Density: theory against experiment

Be3P2 (I41/acd)
- calculated, HSEsol: 2.28 g/cm³
- calculated, DFT (r2SCAN): 2.24 g/cm³
- calculated, r2SCAN+rVV10: 2.25 g/cm³
- expt.: 2.23 g/cm³ (tetragonal)

CaSn3 (Pm-3m)
- calculated, DFT (r2SCAN): 6.18 g/cm³
- calculated, DFT (PBEsol): 6.38 g/cm³
- calculated, DFT (LDA): 6.62 g/cm³
- expt.: 5.989 g/cm³ (298 K)

EuO (Fm-3m)
- calculated, DFT (r2SCAN): 8.68 g/cm³
- calculated, DFT (PBEsol): 9.102 g/cm³
- calculated, DFT (PBE): 8.604 g/cm³
- expt.: 8.25 g/cm³ (halite, calculated from molar volume)

bcc Tl
- calculated, DFT (PBEsol): 11.88 g/cm³
- calculated, DFT (r2SCAN): 11.28 g/cm³
- calculated, DFT (PBE): 10.81 g/cm³
- expt.: 11.54 g/cm³ (β)

tetragonal NH6PO4
- calculated, DFT (r2SCAN): 1.84 g/cm³
- calculated, r2SCAN+rVV10: 1.89 g/cm³
- expt.: 1.803 g/cm³ (tetragonal, point group -42m, single crystal, 293 K)

moschelite (HgI)
- calculated, rev-vdW-DF2: 7.62 g/cm³
- calculated, vdW-DF3-opt2: 7.74 g/cm³
- calculated, r2SCAN+D3(BJ): 7.576 g/cm³
- expt.: 7.7 g/cm³ (tetragonal)
- expt.: 7.64 g/cm³

Zr2TlC MAX phase
- calculated, r2SCAN+rVV10: 9.02 g/cm³
- calculated, DFT (r2SCAN): 8.93 g/cm³
- calculated, DFT (PBEsol): 9.168 g/cm³
- expt.: 9.17 g/cm³ (M2AX (211 MAX phase), theoretical density from lattice parameters)

elpasolite Rb2NaVF6
- calculated, r2SCAN+U: 3.96 g/cm³
- expt.: 3.92 g/cm³ (elpasolite, powder)